free-standing α-Ga2O3(11-20) slab (corundum, R-3c) with 4 cation layers, indexed on a 5.0 × 5.0 × 13.4 Å cell, bare by PBEsol on r2SCAN+rVV10 geometries (remark: not checked against measurements) => energy of the crystal that it was cut from relative to the bulk β (C2/m) phase 24.7 meV per cation